Within r2SCAN+rVV10, a short-circuited Mo(110)/HfO₂(001)/Mo(110) capacitor with a polar Pca2_1 film (8 cation planes thick, bcc Mo strained to fit the film, abrupt single-domain model, polarization counted from cubic fluorite, polarized from bottom to top, with one O moved from the film's outermost layer into the electrode at the bottom interface, one per 79 Å², neutral cell) (remark: not checked against measurements) is found to have an electrons transferred from defect to bottom-electrode atoms (Bader) of -0.23, a number of electrons accepted from the defect by the atoms of the top electrode itself, from Bader charge analysis of -0.04, an AIM charge of the moved O of -1.14 e and a moved O depth into the electrode from its first metal plane of 0.72 Å.

Within DFT-PBEsol, a single Ti adatom on Ta(110) under 3% of biaxial compression (remark: the same calculation in r2SCAN+rVV10 missed its lab check on metal adatoms; functionals disagree on its spin) is found to have an E_b of the adatom relative to the free atom (negative = bound) of -5.313 eV.

Within r2SCAN on r2SCAN+rVV10 geometries, the reaction Si-O + H2 → Si-H + H-O of one molecule with one Si-O bond in non-crystalline ZrSiO₄ (a single typical 1.64 Å bond between the attacked Si (bound to 4 O) and the leaving O (bound to 2 Si, bond angle 120°)) (remark: barely checked against measurements; a learned potential made the glass; other bonds change too; probably about 0.2 eV too low, to judge by coupled cluster on molecules; the search is unsure in glasses with a metal; the highest of 2 saddles) is found to have a relative TS energy ΔE_TS (w.r.t. the gas-phase reactant and guest-free glass) of 2.55 eV and an E_a (from the molecule's lowest state next to the bond) of 2.36 eV.

Within RPBE, AlTi (space group No. 123) (L1₀ structure, [100] tensile loading, all other stress components relaxed) (remark: not checked against measurements; in r2SCAN an instability sets in before the peak) is found to have an ε_eng at peak tensile stress of 17.5 %.

The etch step (*N)2SiF2 + PF3(g) → (*N)SiF3 + *N(PF2) (PF3 breaking the Si-N back bond; once the site has reacted with 1 HF; the site also has a dative bond to *NH2) on β-Si3N4(0001) with 6.0 NH2 and 6.0 NH per nm² (1.50 nm² cell) was studied in HSE06-D3(BJ)//r2SCAN+rVV10 (remark: other bonds change too), where its calculated electronic band gap of the product-adsorbed thin slab, with surface states included equals 4.51 eV.

A surface O atom (bonded to Zn, and to W of the adsorbate; 0.2 Å above the adsorbate-free surface's top heavy atom) beside the adsorbed product of the step O-H* + WF6 → O-WF5* + HF on hydroxylated wurtzite ZnO(10-10), with 3.0 terminal OH, 3.0 bridging OH and 3.0 H2O per nm² (coverage 0.75 per nm²) was studied in PBEsol ΔSCF on r2SCAN+rVV10 geometries (remark: its lab check passed, but had no case like this; the product may have lower forms; less sure, as electrons probably drifted into a level that the hole pulls down), where its O 1s binding energy (referenced to the vacuum level of the adsorbate-free surface, calibrated to one measured line) equals 536.53 eV and its O 1s chemical shift referenced to the substrate's own O 1s line equals 1.49 eV.

Within rev-vdW-DF2//r2SCAN+rVV10, the reaction NH3 → NH2* + H* (dissociative adsorption) on pristine α-quartz SiO₂(0001) reconstructed to close the surface with siloxane bridges (cell area 1.44 nm²) (remark: not checked against measurements) is found to have a reactant adsorption energy (negative if bound) of -0.21 eV and a reaction energy from separated reactants to product at the most stable site found of -0.29 eV.

wurtzite-type GaN with magnesium substituted on 16.7% and silicon on 16.7% of the cation sites ((0001) film, 0% biaxial strain, one Ga₃₂Mg₈Si₈N₄₈ SQS, lowest-barrier unconstrained switching path found, 48 f.u.) was studied in DFT (LDA) (remark: not checked against measurements), where its energy barrier for polarization reversal equals 99.9 meV per formula unit.

Within DFT (r2SCAN), interstitial N at the coincidence interface of Al3Sc(111) with N-terminated wurtzite AlN(000-1) (Γ = 1/1.16 atoms/nm², 4:13 interface supercell, twisted by 13.9°, AlN lattice strained 3.2% and 3.2%) (remark: not checked against measurements; an idealized interface, with no sites tried inside the AlN; the fracture surfaces are metastable; the conductor would break within itself first) is found to have an energy to move a solute from an interstitial site in bulk Al₃Sc to the Al₃Sc fracture surface (negative if bound) of -1.20 eV.

The Y–Mg complex (Y_Al–Mg_Al) in alpha-Al₂O₃ (space group No. 167) (charge +2, spin 3/2, about C1 symmetry, nucleus: Al with 6 O at 1.83 to 2.00 Å, 1.89 Å from the atom with the most spin) was studied in DD-PBE0 on HSE06 geometries (remark: the isotropic part lacks core polarization), where its isotropic component of the aluminum-27 hyperfine interaction equals -8.98 MHz and its axial part b of the aluminum-27 hyperfine interaction (A∥ = A_iso + 2b) equals 0.39 MHz.

Within r2SCAN with HSE06 band edges, Co at an interstitial site (Coᵢ) in zinc-blende ZnS (space group No. 216) (remark: a lower state may be missing; a charge may not be stable) is found to have a lowest stable net charge of -1 e.

Within DFT (r2SCAN), the O–Si complex (Oᵢ–Si_Hf) in ferroelectric orthorhombic HfO₂ (charge +2, at a 3-fold site of O, C1 symmetry, local vibrational mode: the 2nd highest of 4) is found to have a mode kinetic energy fraction on O at 1.66 Å from the defect Si atom (higher value of 2 such neighbors) of 0.40, a proportion of the vibrational mode's kinetic energy localised on the silicon of the defect of 0.34 and a fractional contribution to the mode's kinetic energy from the smaller contributor of 2 oxygen atoms 1.66 Å from the defect's silicon of 0.16.